We ran PBEsol on tetragonal AlGa2Mo (I4/mmm, tetragonal) and found that its lowest zone-center optical phonon frequency (negative if imaginary) is 141.9 cm-1. When SC16 GaAs is calculated with WC, the lowest zone-center optical phonon frequency (negative if imaginary) is 59.97 cm-1. We ran PBEsol on tetragonal AuIrTi4 (P4/mmm, tetragonal) (at the lattice parameters of Ti4IrCu) and found that its lowest zone-center optical phonon frequency (negative if imaginary) is 80.20 cm-1. We ran PBEsol on InScMo2O8 (P-3m1) (on the lattice of InAlMo2O8) and found that its lowest zone-center optical phonon frequency (negative if imaginary) is -95.94 cm-1, its mean electronic dielectric constant ε_∞ is 4.262, its polarization-averaged long-wavelength refractive index is 2.064 and its extraordinary minus ordinary refractive index is -0.108. When hexagonal SnCuLa3Se7 (P63, hexagonal) (+2.4% (0001) biaxial strain, out-of-plane dimension fixed) is calculated with PBEsol, the lowest zone-center optical phonon frequency (negative if imaginary) is 41.23 cm-1, the mean electronic dielectric constant ε_∞ is 9.434 and the polarization-averaged long-wavelength refractive index is 3.071. When cubic PbMo3 (Pm-3n, cubic) (at the lattice parameters of Mo3Sn) is calculated with PET-OMat-S (machine-learned potential), the lowest zone-center optical phonon frequency (negative if imaginary) is 84.32 cm-1. When trigonal ordered In0.5Ga0.5S0.75Se0.25 (P3m1, trigonal) is calculated with PBEsol+D3(BJ), the lowest zone-center optical phonon frequency (negative if imaginary) is 22.36 cm-1. When orthorhombic ordered Hg0.8Cd0.2Se0.8Te0.2 (Imm2, orthorhombic) is calculated with r2SCAN, the lowest zone-center optical phonon frequency (negative if imaginary) is 14.35 cm-1. We ran PBEsol on monoclinic SnGe2Te6 (C2/c, monoclinic) and found that its lowest zone-center optical phonon frequency (negative if imaginary) is 22.10 cm-1. We ran r2SCAN on tetragonal ZnNa2SiS4 (I-4, tetragonal) and found that its lowest zone-center optical phonon frequency (negative if imaginary) is 79.83 cm-1, its mean electronic dielectric constant ε_∞ is 4.099, its polarization-averaged long-wavelength refractive index is 2.025 and its extraordinary minus ordinary refractive index is -0.005. We ran HSE06 on monoclinic Lu6P3TeSe2 (C2/m, monoclinic) and found that its lowest zone-center optical phonon frequency (negative if imaginary) is 74.77 cm-1. When rhombohedral Ga3RuCaLi (R3m, rhombohedral) ((0001) plane strained biaxially by +0.75%) is calculated with PET-OMAD-S (machine-learned potential), the lowest zone-center optical phonon frequency (negative if imaginary) is 102.9 cm-1. We ran r2SCAN on trigonal SnCd5S4Te2 (P3m1, trigonal) (at the lattice parameters of Cd5ZnS4Te2) and found that its lowest zone-center optical phonon frequency (negative if imaginary) is -38.51 cm-1. We ran PET-OMat-S (machine-learned potential) on hexagonal AlCuNiTi (P63mc, hexagonal) and found that its lowest zone-center optical phonon frequency (negative if imaginary) is 100.0 cm-1. When tetragonal SbSO (I4/mmm, tetragonal) (uniaxially strained by +2% along [110]) is calculated with AM05, the lowest zone-center optical phonon frequency (negative if imaginary) is 10.66 cm-1. We ran PBEsol on monoclinic Ta6C5 (C2/m, monoclinic) ((001) plane strained biaxially by +2%) and found that its lowest zone-center optical phonon frequency (negative if imaginary) is 115.2 cm-1. When trigonal MgRaPH (P3m1, trigonal) ((0001) plane strained biaxially by -1%) is calculated with rVV10+SOC, the lowest zone-center optical phonon frequency (negative if imaginary) is 117.5 cm-1. When trigonal Al4N3P (P3m1, trigonal) (at the lattice parameters of Ga4N3P) is calculated with HSE06, the lowest zone-center optical phonon frequency (negative if imaginary) is 114.5 cm-1. We ran HSE06+D3(BJ) on PdNO2F6 (Cmmm) (at 1.5 GPa) and found that its lowest zone-center optical phonon frequency (negative if imaginary) is -535.0 cm-1. We ran HSE06 on tetragonal AlCd2AgSe4 (I-42m, tetragonal) and found that its lowest zone-center optical phonon frequency (negative if imaginary) is 38.09 cm-1. When tetragonal Cu8Co (I4/mmm, tetragonal) is calculated with r2SCAN, the lowest zone-center optical phonon frequency (negative if imaginary) is 143.4 cm-1. We ran PBEsol on Heusler GaCo2Ta ((001) plane strained biaxially by -2.4%) and found that its lowest zone-center optical phonon frequency (negative if imaginary) is 170.0 cm-1. When tetragonal Ga2AgZr (P4/mmm, tetragonal) (+3% (001) biaxial strain, out-of-plane dimension fixed) is calculated with HSE06, the lowest zone-center optical phonon frequency (negative if imaginary) is 85.97 cm-1. We ran r2SCAN on tetragonal Ni4W (I4/m, tetragonal) (uniaxially strained by -1.2% along [110]) and found that its lowest zone-center optical phonon frequency (negative if imaginary) is 179.9 cm-1. We ran r2SCAN on cubic TaPbO3 (Pm-3m, cubic) and found that its lowest zone-center optical phonon frequency (negative if imaginary) is 51.48 cm-1. We ran PBEsol on monoclinic ordered Rb0.5Li0.5O3 (C2/m, monoclinic) and found that its lowest zone-center optical phonon frequency (negative if imaginary) is -199.5 cm-1. We ran PBEsol on orthorhombic VNbTa2N4 (Pmm2, orthorhombic) and found that its lowest zone-center optical phonon frequency (negative if imaginary) is 188.4 cm-1. We ran PET-MAD-S 1.6 (machine-learned potential) on tetragonal MgBaAsBr (P4/nmm, tetragonal) and found that its lowest zone-center optical phonon frequency (negative if imaginary) is 42.01 cm-1. When Co2AlSi (Fm-3m) is calculated with MACE-MPA-0 (machine-learned potential), the lowest zone-center optical phonon frequency (negative if imaginary) is 234.6 cm-1. We ran PBEsol on orthorhombic ordered Si0.5Ge0.25Sn0.25 (Pmm2, orthorhombic) and found that its lowest zone-center optical phonon frequency (negative if imaginary) is 36.05 cm-1. We ran PET-OMAD-S (machine-learned potential) on trigonal Sn2Pb3MgSe6 (P3m1, trigonal) and found that its lowest zone-center optical phonon frequency (negative if imaginary) is 28.80 cm-1. We ran HSE06 on rhombohedral Sn3NO4F3 (R3, rhombohedral) (under 5 GPa) and found that its lowest zone-center optical phonon frequency (negative if imaginary) is 46.79 cm-1.